Calculated properties

Within MACE-MPA-0 (machine-learned potential), a neutral P vacancy in ordered In0.75Al0.25P0.75As0.25 (R3m, no. 160) (pure-element reservoirs, 32-atom supercell) is found to have a defect formation energy of 2.25 eV.